Task: estimate the RPBE//rev-vdW-DF2 result for SiH3N(CH3)2* → SiH2N(CH3)2* + H* on Ru/Si-terminated CsCl-type RuSi(110) with 14.4 Si/nm² preadsorbed (surface cell area 0.97 nm²) (remark: the surface itself rearranges; it binds differently on the clean surface).
Answer: transition-state energy relative to that on the clean surface, both referenced to the gas phase 1.74 eV

Q: What does r²SCAN give for the recoil ejection of Zr from the surface of ZrO2(-111) (monoclinic), bare then modified, O ⟶ 2 F at 3.0 nm⁻² (kick along the outward normal to Zr, 4 Zr-O and 3 Zr-F bonds to the surface, 1.76 Å below the highest atom, 1.33 nm² cell at 0 K) (remark: on a coarse k-mesh that may miss the band edges)?
A: The calculated band-gap energy of the slab before the impulse is applied is 4.12 eV.

Task: estimate the LDA result for Ca4Hf3O10 (Ruddlesden-Popper) (monodomain epitaxial (001) film, misfit strain 0%, P21/c symmetry, a ≤ b in the ideal RP setting, at 0 K and constant strain) (remark: not checked against measurements; the Ruddlesden-Popper cell can't hold tilts that may lower it).
Answer: orientationally averaged static dielectric constant 23.4, out-of-plane static dielectric constant 23.6, εs along a 23.3, zero-frequency dielectric constant for E ∥ b 23.3 and static dielectric constant along c 23.5

Q: What does TASK give for O vacancy in the vicinity of the a-Al2O3/a-HfO2 interface (5.5 Å from interface 1 in a-HfO2, coordinated by 3 Hf) (remark: one site in one model; a metastable level in HSE06; not converged with the cell's size; the same calculation in HSE06 missed its lab check)?
A: The E(+1/0) − EV, with EV of amorphous HfO2 is 3.79 eV.

Task: estimate the CCSD(T)//ωB97X-D3(BJ) result for Ta(SiH3)Cl3⁻ formation by electron attachment to gas-phase Ta(SiH3)Cl4 with loss of a neutral chlorine atom (remark: not checked against measurements).
Answer: thermochemical threshold Eth(0 K) 1.81 eV

Q: What does r2SCAN+rVV10 give for AlMe2(OiPr) adsorbed on bare wurtzite ZnO(10-10) (coverage 0.75 per nm², intact) (remark: not checked against measurements; counts from the monomer, though the vapour can be largely dimers)?
A: The adsorbate binding energy Eb (more negative = stronger binding) is -3.25 eV.

Q: What does rev-vdW-DF2 give for Al(CH3)3 adsorbed on Al-terminated RuAl(100) precovered with 1.9 dmbd per nm² (1.61 nm² cell, dmbd: 2,3-dimethylbutadiene)?
A: The shortest Al-Al bond length at the adsorbate/surface interface is 2.59 angstrom, the shortest Al–Ru bond length between adsorbate and surface is 2.69 angstrom, the shortest C–Al bond length between adsorbate and surface is 2.23 angstrom and the longest Al-C bond length in the adsorbate is 2.14 angstrom.

Task: estimate the PBE0-D3(BJ)//ωB97X-D3(BJ) result for the gas-phase dissociative ionization e⁻ + Nb(O)Et3 → NbEt3⁺ + O + 2 e⁻ (remark: not checked against measurements).
Answer: thermochemical threshold Eth(0 K) 13.02 eV

Q: What does HSE06 ΔSCF on r2SCAN geometries give for an In atom (with a share of the trapped electrons; neighbours O at 2.22, 2.26 and 2.29 Å; H at 2.09 Å; nearest metal Zn at 2.74 Å; 2.09 Å from the defect) at an O vacancy holding one H (charge -1; as H on metal; the missing O was bonded to 1 In, 1 Ga and 1 Zn; nearest metals Ga at 1.7 Å, In at 2.2 Å, Zn at 2.4 Å, Zn at 3.1 Å and Zn at 3.2 Å) in amorphous oxide with a metal composition of In:Ga:Zn = 1:1:2 (remark: not checked against measurements; a learned potential made the glass; it may ionize in a larger cell; metals trap two of the electrons, and in HSE06 such forms are almost never as stable as charge +1; without the cell's charged background, about 0.2 eV higher per unit of positive charge)?
A: The ΔBE(In 3d) relative to the In mean in the defect-free film is -0.59 eV.

Task: estimate the HSE06 (partly with r2SCAN force constants) + T-matrix and Boltzmann transport result for the Fe interstitial (Fe_{i}) in alpha-GaN (charge state +2, 4 unpaired electrons, free-carrier scattering neglected, defect concentration 1 × 10²⁰ cm⁻³, directionally averaged) (remark: the same calculation in r2SCAN missed its lab check on dopants that give free carriers; the defect's scattering is probably a little low; leaves out scattering by the defect's spin or reorientation; the force constants are rough).
Answer: lattice thermal conductivity at 300 K with defect scattering from force-constant changes only (defect mass neglected) 91.7 W m⁻¹ K⁻¹

Task: estimate the HSE06 on r2SCAN geometries result for an In atom (bonded to 5 O; 3.30 Å from the defect) at an O vacancy holding two H (charge 0; as two H on metals; the missing O was bonded to 4 In; nearest metals In at 2.1 Å, In at 2.2 Å, In at 2.4 Å, In at 2.9 Å and In at 3.9 Å) in a-In2O3 (remark: such values missed their lab check, which had only other elements; a learned potential made the glass).
Answer: ¹¹⁵In NMR quadrupolar coupling parameter C_Q -126 MHz

Q: What does LAK on r2SCAN geometries give for an O atom (bonded to 4 In; 3.09 Å from the defect) at interstitial H (charge -1; as a hydroxyl; nearest metals In at 2.7 Å, In at 2.7 Å, In at 2.9 Å, In at 3.3 Å and In at 3.3 Å) in amorphous In-Zn oxide (In:Zn = 5:1) (remark: such values missed their lab check; a learned potential made the glass; metals trap two of the electrons, and in HSE06 such forms are almost never as stable as charge +1; includes a lasting rearrangement of the glass)?
A: The C_Q (e²qQ/h) of ¹⁷O is 2.30 MHz.

Q: What does harmonic transition-state theory on RPBE//rev-vdW-DF2 give for the reaction CH3OH* → CH3O* + H* on Ru(0001) precovered with 5.9 CH3 per nm² (1.02 nm² cell)?
A: The log10 of the reverse rate constant in s⁻¹ at 300 °C, per site at unit coverages is 4.8.

Q: What does r2SCAN on r2SCAN+rVV10 geometries give for one triplet O2 molecule in Sc2O3 (amorphous) (most stable site in a single supercell, center 2.09 Å from the nearest unperturbed host atom, shortest guest–host distance d(O–O) = 2.22 Å) (remark: not checked against measurements; a learned potential made the glass; the search can miss sites where the gas takes an electron or reacts; the gas is partly an ion, which semilocal DFT favours; some of the gas's spin passes to the glass)?
A: The energy of solution from the gas phase (negative if energetically favourable) is 1.71 eV.

Task: estimate the rev-vdW-DF2 result for the Sn_2 cluster on α-cristobalite SiO2(101) (2.4 OSiMe3/nm², 2.4 OH/nm²) (non-reacted adsorption configuration) (remark: the same calculation in r2SCAN+rVV10 missed its lab check; may include a change of the surface itself; an atom lies within the surface).
Answer: total energy difference, heaped or upright configuration minus flat-lying configuration -0.18 eV

Task: estimate the HSE result for a Ga atom (bonded to 4 As at 2.46 Å; 2.1 Å into the GaAs from the interface) in a stack of AlAs grown pseudomorphically on GaAs(001) (remark: one small model of the interface).
Answer: q_IAO(Ga) in the ground state 0.09 e